DD-r2SCAN gives Cr on Ti's site in rutile TiO2 (P42/mnm) (net spin 0 μB at charge +2 and 1 μB at charge +1) (remark: a lower electronic state was found; depends on the cell's size; from an extrapolated curve; such barriers missed their lab check, and real ones can be far lower) a classical e⁻ capture barrier (CCD curve crossing, q_initial = +2) of 1.17 eV.

r2SCAN-D4/SMD//B3LYP-D4 predicts that acidic Si–O hydrolysis (cluster: Si(OH)3-OSiH3, model for: SiO2, etchant: aq. H3O⁺) (6 further explicit waters, etchant at 1 mol/L, associative path) (remark: this method missed its lab check; probably too high, as the hydronium must stay beside the bond) has a Gibbs energy of activation at 25 °C taken as the largest increase from the reactants or any preceding minimum of 65.3 kJ mol⁻¹ and a log₁₀(k_TST/s⁻¹) per bond (25 °C, [etchant] = 1 M) of 1.4.

r2SCAN on HSE06 geometries gives a N_O-N_O pair in polar orthorhombic hafnium oxide (Pca2_1) (charge +1, spin 1/2, on the O site with 3 Hf at a mean 2.10 Å and the O site with 3 Hf at a mean 2.10 Å, about C1 symmetry, nucleus: N with 1 N at 1.37 Å and 4 Hf at 2.17 to 2.90 Å, part of the defect, 1.37 Å from the atom with the most spin) (remark: the electron may be partly the host's own; in a test radical the isotropic part was over 25% off the all-electron value) a ¹⁴N isotropic hyperfine coupling constant of 12.5 MHz and a ¹⁴N anisotropic hyperfine constant b (A∥ = a + 2b) of 14.2 MHz.

HSE06-D3(BJ)//r2SCAN+rVV10 gives the etch step (*N)2Si(OH)2 + H2O(g) + H2O(g) → (*N)Si(OH)3 + *NH + H2O(g) (H2O breaking the Si-N back bond, with a second H2O as the proton's relay; once the site has reacted with 1 H2O) on amorphous Si3N4 with 4.3 NH2 and 4.3 NH per nm² (at the Si that starts bonded to O at 1.63, O at 1.66, N at 1.75 and N at 1.79 Å, whose 1.75 Å bond breaks, 1.16 nm² cell) (remark: not checked against measurements; a better way to the gas may need less; its edge-sharing tetrahedra may be unusually reactive; one patch of a glass that a learned potential made; one site of one small amorphous model; the surface is metastable, as it has a lower form) an E_des of the gaseous product of 0.34 eV.

rev-vdW-DF2 predicts that O-precovered Mo(110) (10.7 O per nm²) with adsorbed CH3CH(CH3)OH (1.12 nm² cell) (remark: the layer has a lower arrangement that the search missed) has an adsorbate net charge from Bader charge analysis of 0.12 e, a ΔΦ_ads of -1.12 eV and a highest adsorbate normal-mode frequency (harmonic approximation) of 3443 cm-1.

r2SCAN+rVV10//rev-vdW-DF2 gives HMe-amd adsorbed on Al-terminated NiAl(100) (HMe-amd: N,N'-dimethylacetamidine) (remark: the same calculation in rev-vdW-DF2 missed its lab check) a ΔE_ads (negative for stable adsorption) of -3.46 eV and a formation energy (gas-phase references: CH4, NH3, H2) of 1.68 eV.

r2SCAN predicts that interfacial Ta at coincident Ru(0001)/TaN(0001) (WC type, N-terminated) (substituting on the most compressed Ru site, one solute atom per 1.01 nm², matched at 16:13 surface cells, rotated by 13.9°, TaN strained by 2.2% and 2.2%) (remark: not checked against measurements; an idealized interface, with no sites tried inside the TaN) has an impurity segregation energy with respect to the substitutional position in bulk Ru (negative = attractive) of -1.36 eV.

PBEsol on HSE06 geometries predicts that Ca on Zr's site next to N on O's site in monoclinic ZrO2 (P21/c) (charge +2, spin 1/2, on the O site with 3 Zr at a mean 2.09 Å, about C1 symmetry, nucleus: Zr with 7 O at 2.04 to 2.32 Å, 3.12 Å from the atom with the most spin) has a quadrupolar coupling constant of ⁹¹Zr of -36.4 MHz and a spin density integrated over the atom's Voronoi cell of 0.014 electrons.

r2SCAN+rVV10 on rescaled r2SCAN geometries predicts that the B_i defect in cobalt disilicide (Fm-3m) (B takes a site of Co and pushes that atom out, under 1 bar each of B2H6 and H2, if no compound forms) (remark: not checked against measurements; the lowest interstitial has a host atom off its site, which may take a high barrier to reach; in the undisturbed crystal it would dissolve less, bind to vacancies much more strongly and perhaps move faster; beyond the dilute limit, so only a formal value) has a log₁₀ ceq (dissolved B atoms per host atom, T = 100 °C) of -1.0, a log₁₀ ceq (dissolved B atoms per host atom, T = 400 °C) of 2.1 and a log₁₀ ceq (dissolved B atoms per host atom, T = 800 °C) of 3.7.

ωB97M-V//ωB97X-D3(BJ) gives the gas-phase dissociation Se(NEt2)(OH)⁺ → Se(OH)⁺ + NEt2 (remark: not checked against measurements; the ion is at best metastable) a dissociation energy at 0 K of 3.74 eV.

PBEsol predicts that the band of the O-H stretch of hydrogen-bonded OH bonded to Ga and In (one mode per cell) at the reacting site before the step O-SiH2(NHtBu)* + H2O → O-SiH2(OH)* + tBuNH2 (earlier: SiH2(NHtBu)2 binds at O-H and loses NHtBu as tBuNH2) on amorphous InGaZnO4 with 6.9 OH per nm² (1.2 nm² cell) (remark: such values missed their lab check in r2SCAN+rVV10; one small patch, and a learned potential made the glass) has a ν̃_harm of 2741 cm-1.

r2SCAN+rVV10 gives the reaction NMe2* + H* → HNMe2 (ligand's removal by adsorbed hydrogen; following HNMe2 → NMe2* + H*) on bare Ta(110) (1.23 nm² cell) a Bader charge of the reacting N atom at the transition state of -1.14 e and a Bader charge of the reacting H atom at the transition state of -0.10 e.

RPBE on r2SCAN+rVV10 geometries gives the Cr(001)/P4mm-BaTiO3(001)/Cr(001) junction in short circuit (17 cation planes thick, ending in BaO, bcc Cr strained to fit the film, started as one domain, polarity named as it started) (remark: the same calculation in HSE06 missed its lab check; the film split into two opposed domains, so its polarization and field are only means; carriers spilled into the film in r2SCAN+rVV10, so barriers and fields reflect a pinned band edge, not the interface; rough, as the potential in the film isn't linear) an electron Schottky barrier height with polarization pointing away from the interface of -0.47 eV, a φBn at the interface where P points from the film into the electrode of -0.48 eV, a hole barrier Φh at the interface with negative bound polarization charge of 2.30 eV and a φBp at the interface where P points from the film into the electrode of 2.31 eV.

r2SCAN predicts that V on Al's site at the threading edge (a-type) dislocation in AlN (P63mc) (Burgers vector 1/3⟨11-20⟩, line along [0001], glide plane (1-100), core structure: 4 ring, one defect per 10.0 Å of line) (remark: this method missed its lab check in Si; the clean core has a lower form, which was corrected for) has a defect–dislocation binding energy at EF = EV + 0.56 eV, positive for attraction of 1.18 eV and a defect–dislocation binding energy at EF = EV + 3.09 eV, positive for attraction of 1.61 eV.

transition-state theory on HSE06-D3(BJ)//r2SCAN+rVV10 gives the etch step (*Si)3Si(OH) + HBr(g) → (*Si)3SiBr + H2O(g) (HBr replacing OH) on Si(111), with one OH on each top Si atom (1.15 nm² cell) (remark: r2SCAN+rVV10 missed its lab check on barriers; a higher saddle may lie on the way; the saddle covers only a later part of the step) a log10 k (k in s⁻¹, reaction from the adsorbed state, 25 °C) of 1.6, a log10 k (k in s⁻¹, reaction from the adsorbed state, 250 °C) of 6.3 and a log10 k (k in s⁻¹, reaction from the adsorbed state, 600 °C) of 8.7.

PBEsol predicts that diffusion of the interstitial N along the (112)[1-10] symmetric tilt grain boundary in C11b MoSi2 (remark: not checked against measurements) has a migration energy along [1-10] of 0.52 eV, a migration energy along [11-1] of 0.83 eV, a migration barrier along the easiest direction, referenced to bulk of -0.42 eV and a migration barrier in the easiest direction minus the bulk's, plus the segregation energy of -1.63 eV.

a mean-field microkinetic model on optB88-vdW//rev-vdW-DF2 (worse than guessing on published processes) gives thermal ALD of Co on Co(0001) using Co(acac)2 and N2O (doses: 10 Pa for 2 s then 100 Pa for 10 s, with 5 s purges, acac: acetylacetonate) (remark: this model missed its lab check; the model has no sink for the precursor's carbon, so any that stays limits growth; saturation is unsure, as dense layers rebuild the surface) a T_min of the ALD window (scan range 50–400 °C) of 275 °C.

r2SCAN+rVV10 predicts that polar orthorhombic (Pca2_1) Hf0.5Zr0.5O2, Si on 6.25% of cation sites, uncompensated O vacancies on 1.56% of O sites (stress-free, one quasi-random Hf15Zr15Si2O63 cell, uniform polarization reversal through the tetragonal structure) (remark: the tetragonal structure is distorted) has a volume per cation site (TS) of 33.48 Å3 and a calculated energy gap (at the transition state) of 1.47 eV.

PBEsol gives the band of the Hf-Cl stretch of Cl bonded to Hf (one mode per cell) at the reacting site before the step (O)2HfCl2* + H2O → (O)2HfCl(OH)* + HCl (earlier: HfCl4 binds at O-H and loses Cl as HCl, then the grafted group loses Cl as HCl to another O-H) on amorphous SiO2 with 4.1 OH/nm² (1.5 nm² cell) (remark: not checked against measurements; one small patch, and a learned potential made the glass; less sure, as it couples to atoms that were held; rough, from few k-points) an infrared band strength per cell, summed over the two in-plane axes of 8.1 km/mol.

r2SCAN-D4//ωB97X-D3(BJ) gives the CF3⁻ + Co(CO)3 fragmentation channel in DEA to gaseous Co(CF3)(CO)3 (remark: not checked against measurements; the double hybrid and the other functionals disagree; a ground state's spin is unsure) a 0 K thermochemical limit for the reaction of 0.48 eV.

r2SCAN+rVV10 gives a free-standing (111) slab of nonpolar orthorhombic (Pbcn) Hf0.5Zr0.5O2 with 5 cation layers (indexed on a 4.9 × 5.7 × 5.2 Å cell, Hf and Zr in alternate planes, in-plane lattice relaxed, with areas as cut, bare) (remark: this method missed its lab check; the film left that phase as it relaxed, and what it became depends on the search) a percentage change from bulk in the separation of cation layers 1 and 2 (labelled from the surface inwards, mean of upper and lower faces) of 15.2 % and a percentage change from bulk in the separation of cation layers 2 and 3 (labelled from the surface inwards, mean of upper and lower faces) of 15.6 %.

rev-vdW-DF2//r2SCAN+rVV10 predicts that the reaction N-H* + Ti(OiPr)4 → N-Ti(OiPr)3* + iPrOH (first ligand exchange) on TiN(111), with a full layer of NH in the places of the next N (0.93 nm² cell) (remark: r2SCAN+rVV10 missed its lab check on barriers; a higher saddle may lie on the way; the path ends above the lowest product, and the step's own rise may be far lower) has an overall kinetic barrier for reaction and desorption (largest cumulative climb between any state and a later one) of 1.03 eV.

TASK gives an O vacancy near the interface of Al2SiO5 on GaN(0001) (1.1 Å into the amorphous Al2SiO5 from interface 2, the N face, (000-1), of GaN against Al2SiO5, at a site bonded to 2 Al + 1 Si) (remark: one site in one model; a metastable level in HSE06; a lower structure may be missing; the same calculation in HSE06 missed its lab check) an E(+2/+1) − EV, with EV of GaN of 2.81 eV.

r2SCAN gives an O atom (bonded to 1 Ga and 3 Zn; 2.89 Å from the defect) at interstitial H (charge -1; as H on metal; nearest metals Zn at 1.6 Å, Zn at 2.0 Å, Zn at 3.2 Å, Ga at 3.2 Å and Zn at 3.5 Å) in amorphous Ga-Zn-O with Ga:Zn = 1:1 (remark: not checked against measurements; a learned potential made the glass; usually not the lowest form at this charge; without the cell's charged background, about 0.2 eV higher per unit of positive charge; with the core hole its sign may differ) an initial-state oxygen 1s core-electron binding energy minus its mean value in the film without defects of 0.35 eV and a ΔEB(O 1s, initial state) with respect to the same site in the defect-free cell of -0.30 eV.

DD-PBE0 on HSE06 geometries gives Al on Sn's site next to Ta on Sn's site in rutile SnO2 (P42/mnm) (charge +1, spin 1/2, about Cs symmetry) a total spin-up minus spin-down population of the Al atoms of -0.01 electrons, a total spin-up minus spin-down population of the O atoms of 1.02 electrons, a total spin-up minus spin-down population of the Sn atoms of -0.01 electrons and a total spin-up minus spin-down population of the Ta atoms of 0.00 electrons.

LAK on r2SCAN geometries gives a Zn atom (bonded to 4 O; 3.94 Å from the defect) at an O vacancy holding one H (charge +1; as H on metal; the missing O was bonded to 1 In and 3 Zn; nearest metals In at 1.8 Å, Zn at 2.1 Å, Zn at 2.3 Å, Zn at 3.1 Å and Zn at 3.3 Å) in amorphous In-Zn-O with In:Zn = 1:1 (remark: such values missed their lab check; a learned potential made the glass; includes a lasting rearrangement of the glass; the sign means little, as η is near 1) a zinc-67 quadrupolar coupling C_Q of 17.5 MHz.

r2SCAN ΔSCF gives a Zn_Ga-V_O pair in monoclinic gallium oxide (charge +1, on the O site with 3 Ga at 1.84 to 1.94 Å and the Ga site with 4 O at 1.84 to 1.87 Å, atom: Ga with 5 O at 1.89 to 2.02 Å, 2.2 Å from the defect) (remark: such values missed their lab check, which had only other elements) a Ga 2p core-level shift relative to the same site in the perfect crystal of 0.90 eV, a Ga 2p BE shift referenced to the mean over Ga sites in the pristine host of 0.85 eV, an initial-state component of the gallium 2p XPS chemical shift, referenced to the same crystallographic site in the defect-free host of 0.97 eV and a final-state contribution to the Ga 2p core-level shift relative to the same site in the perfect crystal of -0.07 eV.

a mean-field microkinetic model on r2SCAN+rVV10//rev-vdW-DF2 (worse than guessing on published processes) predicts that thermal ALD of NiSi on Ni/Si-terminated NiSi(010) (axes b < a < c) from Ni(CH2CHCH2)2, then SiH3Cl (doses: 10 Pa for 2 s then 100 Pa for 10 s, with 5 s purges) (remark: this model missed its lab check; growth from the precursor alone may be false; the precursor already loosens a ligand as it lands; the model has no sink for the precursor's carbon, so any that stays limits growth; some by-products' volatility is assumed; saturation is unsure, as dense layers rebuild the surface; unlimited, CVD-like growth from an endless supply of gas, off the film's composition, with solid C favoured) has a net GPC (Ni, 300 °C) of 10 atoms/nm², a net GPC (Si, 300 °C) of 20 atoms/nm², a net GPC (Ni, 400 °C) of 2000 atoms/nm² and a net GPC (Si, 400 °C) of 4000 atoms/nm².

RPBE//rev-vdW-DF2 gives the reaction Rh(acac)(cod)* → Rh(cyclo[CH2CH2CHCHCH2CHCHCH])(acac)* + H* on Rh(111) precovered with 11.4 Al per nm² (1.57 nm² cell, acac: acetylacetonate, cod: 1,5-cyclooctadiene) (remark: the layer has a lower arrangement that the search missed; the search may have missed a lower arrangement of the layer) an apparent activation energy relative to the gas-phase reactant of -0.15 eV.

r2SCAN predicts that an O atom (bonded to 1 In and 2 Ga at 1.85 to 2.15 Å) in amorphous In-Ga-O with In:Ga = 1:5 (defect-free, quenched sample 7) (remark: such values missed their lab check; a learned potential made the glass) has an electric quadrupole coupling constant C_Q of the O-17 nucleus of 4.31 MHz and an asymmetry parameter η of the electric field gradient tensor of 0.47.

r2SCAN+rVV10 predicts that substitutional Mn (for Al) at the NiAl(110)‖BLG coincidence interface (substituting on the most compressed Al site, one solute atom per 1.04 nm², matched at 9:20 surface cells, rotated by 30°, graphene strained by 0.8% and -1.2%) (remark: not checked against measurements; an idealized interface, with no sites tried inside the graphene) has an E_seg vs. substitutional solute in bulk NiAl (E_seg < 0: segregation favored) of 0.04 eV.

r2SCAN+rVV10 predicts that a C atom (in C2H5O; bonded to 3 H and C) of reacted EtOH (split into C2H5O (on Al) and H (on O)) on bare a-Al2O3 surface (coverage 0.90 per nm²) (remark: one small patch, and a learned potential made the glass; other products may be lower) has a length of the C–H bond of 1.09 Å, a C–C bond length of 1.51 Å and a vertical offset Δz from the highest non-H atom of the pre-adsorption surface of 2.0 Å.